monoclinic HfO₂ [P2₁/c], vacancy–tin complex (V_O–Sn_Hf), on the O site with 3 Hf neighbours at a mean 2.08 Å, net spin 0 μB at charge +2 and 1 μB at charge +1, in a metastable form at charge +2 / DD-r2SCAN (remark: one charge is never the lowest (negative U); from an extrapolated curve; such barriers missed their lab check, and real ones can be far lower) / classical barrier for electron capture at charge state +2 (configuration-coordinate diagram) 0.47 eV